Simulation summary

glassy InGaZnO$_{4}$, O atom (bonded to 1 In and 2 Ga at 1.87 to 2.15 Å), defect-free, quenched sample 1
functional: r2SCAN with semicore states
remark: such values missed their lab check; a learned potential made the glass
C_Q(¹⁷O): 5.51 MHz